Computed values

| crystal | symmetry | theory | result |
|---|---|---|---|
| CmNbO<sub>4</sub> | P2/c | r2SCAN | VB1–VB2 splitting in the spin channel of the VBM 0.00 eV |
| K<sub>2</sub>ScUTe<sub>4</sub> | P2/m | r²SCAN+rVV10 | VB1–VB2 splitting in the spin channel of the VBM 0.07 eV |
| Cs<sub>3</sub>Ag<sub>2</sub>HP<sub>4</sub>O<sub>14</sub> | P-1 | r2SCAN | VB1–VB2 splitting in the spin channel of the VBM 0.01 eV |
| Cs<sub>2</sub>MnF<sub>5</sub> | P4/mmm | r²SCAN+U | VB1–VB2 splitting in the spin channel of the VBM 1.38 eV |
| CoAsO<sub>2</sub>Cl | P2<sub>1</sub>/m | r²SCAN+U | VB1–VB2 splitting in the spin channel of the VBM 0.39 eV |
| RbTl2UBr8 | P2/m | r²SCAN+rVV10 | VB1–VB2 splitting in the spin channel of the VBM 0.00 eV |
| CuZnSi<sub>2</sub>O<sub>6</sub> | C2/c | r2SCAN | VB1–VB2 splitting in the spin channel of the VBM 0.49 eV |
| CrTiO3(OH) | Pmc21 | r²SCAN+U | VB1–VB2 splitting in the spin channel of the VBM 0.23 eV |
| CsNa<sub>2</sub>PuI<sub>6</sub> | R3 | r²SCAN+rVV10 | VB1–VB2 splitting in the spin channel of the VBM 0.13 eV; splitting between the highest spin-up and highest spin-down valence states 0.80 eV |
| Rb<sub>3</sub>Cm(PO<sub>4</sub>)<sub>2</sub> | P-3m1 | r2SCAN | VB1–VB2 splitting in the spin channel of the VBM 0.17 eV |
| Tl<sub>3</sub>Bi<sub>2</sub>NpTe<sub>6</sub> | C2/m | r²SCAN+rVV10 | VB1–VB2 splitting in the spin channel of the VBM 0.32 eV |
| HTB-iron(III) fluoride | - | r²SCAN+U | VB1–VB2 splitting in the spin channel of the VBM 0.00 eV |
| Gd2IrO6 | P212121 | r2SCAN | VB1–VB2 splitting in the spin channel of the VBM 0.00 eV |
| PmBi2PuO8 | C2/m | r2SCAN | VB1–VB2 splitting in the spin channel of the VBM 0.32 eV |
| K2SmPuTe4 | P2/m | r²SCAN+rVV10 | VB1–VB2 splitting in the spin channel of the VBM 0.06 eV |
| Li<sub>4</sub>CoMnO<sub>6</sub> | C2 | r²SCAN+U | VB1–VB2 splitting in the spin channel of the VBM 0.03 eV |